iridium silicide (IrSi) (space group Pnma, no. 62), tin diffusion via vacancies, at a Si lattice site with a paired Si vacancy, cell axes ordered b < a < c
functional: r²SCAN
remark: not checked against measurements
solute-vacancy binding energy (positive if they attract): 0.40 eV

gaseous Y(allyl)3, name: tris(allyl)yttrium
functional: G0W0@ωB97X-D3(BJ)//ωB97X-D3(BJ)
remark: not checked against measurements
binding energy of occupied level 1 (counted from the highest, with levels of like energy grouped): 7.5 eV
binding energy of occupied level 2 (counted from the highest, with levels of like energy grouped): 7.9 eV
binding energy of occupied level 3 (counted from the highest, with levels of like energy grouped): 11.0 eV
binding energy of occupied level 4 (counted from the highest, with levels of like energy grouped): 11.8 eV
binding energy of occupied level 5 (counted from the highest, with levels of like energy grouped): 12.8 eV
binding energy of occupied level 6 (counted from the highest, with levels of like energy grouped): 13.2 eV

an O vacancy holding one H in amorphous Ga-Zn oxide (Ga:Zn = 5:1), mean over sites
functional: HISS
remark: a learned potential made the glass; not checked against measurements; at some sites another trap is over 1 eV lower
transition level below conduction band (+1/-1, after any downhill hop at each charge): 0.17 eV

Mo (space group Im-3m, no. 229), pair of substitutional Ti and P atoms on the Mo sublattice, 108-site cell, d = 5.22 Å (sites 5.23 Å apart), no host neighbours in common
functional: r²SCAN
remark: this method missed its lab check on indium's pairs in Cu and Ag
binding energy (positive if they attract): -0.001 eV

surface reaction EtCpH(ads) → EtCp(ads) + H(ads) on Ir(100), EtCpH: 1-ethylcyclopentadiene
functional: rev-vdW-DF2
C-H distance in the transition state (breaking bond): 1.45 Å
magnitude of the transition state's imaginary frequency (rigid slab): 740 cm-1
net Bader charge on the adsorbate in the transition state: -0.06 e
zero-point correction to the forward barrier: -0.14 eV

hydroxylated m-ZrO2(-111) at a bridging OH coverage of 4.5 nm⁻², Cl atom (bonded to Al, and to Zr of the surface; accepting an H bond from O) of intact adsorbed AlMe2Cl, 0.75 nm⁻² coverage
functional: PBEsol ΔSCF on r2SCAN+rVV10 geometries
remark: not checked against measurements; partly dissociated, with a bond stretched by over 18%; a bond of the surface opens
core-level Cl 2p3/2 binding-energy shift (relative to Cl bonded to Al in gaseous AlMe2Cl): -2.58 eV

glassy Y2Si2O7, reaction Y-O + NH3 → Y-NH2 + H-O of one molecule with one Y-O bond, one 2.39 Å bond, chosen for its low-lying saddle point, between the attacked Y (bonded to 8 O) and the leaving O (bonded to 1 Si and 2 Y, at 92° and 112° to the bond)
functional: r2SCAN+rVV10
remark: barely checked against measurements; a learned potential made the glass; other bonds change too; probably about 0.2 eV too low, to judge by coupled cluster on molecules; the search is unsure in glasses with a metal
transition-state energy (relative to the free gas and the empty glass): 0.13 eV
activation barrier (from the molecule's lowest state beside the bond): 0.51 eV

amorphous In-Zn mixed oxide with a molar In-to-Zn ratio of 5:1, O atom (bonded to 2 In and 2 Zn at 1.93 to 2.26 Å), undefected host, quenched structure no. 7
functional: r²SCAN
remark: such values missed their lab check; a learned potential made the glass
quadrupole coupling C_Q of ¹⁷O: -1.64 MHz
field-gradient asymmetry η: 0.33

cubic diamond (C), substitutional strontium atom, 1 × 10^20 defects per cm^3, each with charge +1 and 3 unpaired electrons, no phonon scattering by free carriers
functional: HSE06 (partly with r2SCAN force constants) + T-matrix and Boltzmann transport
remark: the same calculation in r2SCAN missed its lab check on dopants that give free carriers; leaves out scattering by the defect's spin or reorientation; from a small supercell, whose images affect the defect strongly
mean phonon-defect scattering rate from the force-constant change alone (4 THz): 2.2 ns⁻¹
mean phonon-defect scattering rate from the force-constant change alone (6 THz): 18 ns⁻¹
mean phonon-defect scattering rate from the force-constant change alone (8 THz): 250 ns⁻¹
mean phonon-defect scattering rate from the force-constant change alone (12 THz): 250 ns⁻¹
mean phonon-defect scattering rate from the force-constant change alone (16 THz): 160 ns⁻¹
mean phonon-defect scattering rate from the force-constant change alone (24 THz): 140 ns⁻¹

gas-phase reaction Ti(OMe)4 → Ti(OMe)3 + OMe
functional: a collision-limit estimate on r2SCAN-D4//PBE0-D3(BJ)
remark: not checked against measurements
log10 of an upper bound on the high-pressure rate constant in s⁻¹ (200 °C): -23.7
log10 of an upper bound on the high-pressure rate constant in s⁻¹ (300 °C): -16.1
log10 of an upper bound on the high-pressure rate constant in s⁻¹ (400 °C): -10.8

amorphous mixed oxide of indium, gallium and zinc in the atomic proportions 2:1:3, O atom (bonded to 3 In and 1 Zn at 2.05 to 2.24 Å), undefected host, quenched structure no. 5
functional: HSE06 on r2SCAN geometries
remark: such values missed their lab check; a learned potential made the glass
quadrupole coupling C_Q of ¹⁷O: -2.35 MHz

Ge(111), with one Cl on each top Ge atom, band of the Ge-Cl stretch of Cl bonded to Ge (9 modes per cell), 1.2 nm² cell
functional: rev-vdW-DF2
mean length of the stretching bonds: 2.174 Å

uncovered (110) surface of GeO2 with the rutile structure, ordered monolayer of the alcohol C18H38O (R-OH → RO* + H*, R = octadecyl, H* on a surface anion), areal density 2.8 nm⁻², 1-molecule supercell
functional: rev-vdW-DF2
remark: this kind of calculation missed its lab check; sensitive to the slab's thickness
monolayer thickness (from the uncoated surface's top atom to the molecules', not counting H): 12.7 Å

gallium antimonide (GaSb), scandium dopant on a gallium site
functional: r2SCAN+rVV10
Bader charge of the Sc atom (defect charge 0): 1.57 e

atomic N adsorbed on Ru(0001) precovered with 0.6 cymene per nm², 1.59 nm² cell, cymene: p-cymene
functional: r2SCAN+rVV10//rev-vdW-DF2
remark: the same calculation in rev-vdW-DF2 missed its lab check on clean surfaces; the clean surface's cell may differ in width
change in adsorption energy from the clean surface (positive if weaker): -0.04 eV

Zr substituting for one Al atom at a depth of 2.1 Å in Al/Ni-terminated NiAl(110)
functional: BEEF-vdW on rescaled rev-vdW-DF2 geometries
remark: the same calculation in rev-vdW-DF2 missed its lab check on pure metals
substitution energy (Zr taken from solid Zr, Al returned to solid Al): 0.79 eV
segregation energy (from the like site 4.2 Å deep, negative if this site is favored): -0.27 eV

reaction Hf(N(CH3)2)Cp(NH)* + H* → HfCp(NH)* + HN(CH3)2* on Hf/N-terminated HfN(100)
functional: harmonic transition-state theory on RPBE//rev-vdW-DF2
log10 of the backward rate constant in s⁻¹ (300 °C, per site at unit coverages): 7.3

interfacial Si in the Ir(111)/N-TaN(0001) coincidence interface (N-terminated TaN, WC structure type), one solute per 1.02 nm² of interface, lattice-matched at 16:13 surface cells with a 13.9° twist, mismatch strain of 2.7% and 2.7% taken up by TaN
functional: r²SCAN
remark: not checked against measurements; an idealized interface, with no sites tried inside the TaN
segregation energy from a substitutional site in bulk Ir (negative if bound) (most stable site): -1.48 eV

one P atom on free-standing monolayer h-BN with a four-atom hole (one N and its three neighbours) whose 6 rim atoms are replaced by O
functional: RPBE-D3(0) on r2SCAN+rVV10 geometries
remark: barely checked against measurements
binding energy (at its deepest site, against the free atom, positive if bound): 0.14 eV
energy relative to an adatom on the pristine sheet (at its deepest site): -0.01 eV

the aqueous cleavage of the Hf-O bond of HfF3-OSi(OH)3 (a cluster model of a silicate of Hf) by HCl, 3 further explicit waters, etchant at 1 mol/L, its parts already together, a path on which the metal first binds the new group
functional: r2SCAN-D4/SMD//B3LYP-D4
remark: this method missed its lab check; the metal has fewer neighbors than in many solids, so may react far more easily than its film; the metal may hold too few waters; ωB97M-V's barriers on metals are below measured ones; forms with a further bridge, which can be much lower, were left out
Gibbs energy barrier at 25 °C (largest rise from the reactants or any minimum reached first): 41.7 kJ/mol
log10 of the Eyring rate per bond in s⁻¹ (25 °C, 1 mol/L of preassociated etchant): 5.5

reaction Sc(Me-amd)3* → Sc(CH3NC(CH3)NCH2)(Me-amd)2* + H* on Al/Sc-terminated Al3Sc(111) precovered with 2.0 Me-amd per nm², 2.03 nm² cell, Me-amd: N,N'-dimethylacetamidinate
functional: harmonic transition-state theory on optB88-vdW//rev-vdW-DF2
remark: the same calculation in rev-vdW-DF2 missed its lab check on clean surfaces' barriers; the layer rearranges into a higher form than its reference, and a lower one may exist; any barrier to entering the layer is left out; may be too fast, as any rise to the separated fragments isn't counted
log10 of the reaction probability per collision from the gas (300 °C, if the layer doesn't block it): -7.9

monoclinic HfO2, niobium dopant on a hafnium site paired with a sulfur dopant on an oxygen site, charge 0, spin 1/2, on the O site with 3 Hf at a mean 2.08 Å, about C1 symmetry, nucleus: Hf with 6 O at 2.04 to 2.34 Å and 1 S at 2.38 Å, 4.41 Å from the atom with the most spin
functional: DD-PBE0 on HSE06 geometries
remark: hardly checked against measurements for such a metal; the isotropic part lacks core polarization
isotropic ¹⁷⁷Hf hyperfine coupling a: 20.3 MHz
axial ¹⁷⁷Hf hyperfine coupling b (A∥ = a + 2b): 1.28 MHz

Si (space group Fd-3m, no. 227), Zr interstitial at the Lomer dislocation, Burgers vector 1/2⟨110⟩, line along ⟨110⟩, glide plane (001), core structure: 5/7 ring, one defect per 15.4 Å of line
functional: HSE06 on r2SCAN geometries
remark: not checked against measurements; the crystal between the cell's cores is strongly sheared
most stable charge state (at the core, Fermi level at mid-gap): 0.00 e
most stable charge state (in the bulk, Fermi level at mid-gap): 1 e
transition level above the bulk valence band (+1/0, at the core): 0.34 eV
transition level above the bulk valence band (+3/+2, in the bulk): 0.01 eV
transition level above the bulk valence band (+2/+1, in the bulk): 0.16 eV
transition level above the bulk valence band (+1/0, in the bulk): 0.95 eV

reaction W((CH3)3CN)2(N(CH3)2)2* → W((CH3)3CN)(N(CH3)2)2* + (CH3)3CN* on Si-terminated tetragonal WSi2(112)
functional: rev-vdW-DF2
remark: this method missed its lab check
activation barrier from the adsorbed reactant: 2.02 eV
energy of the transition state relative to the gas-phase reactant: -1.09 eV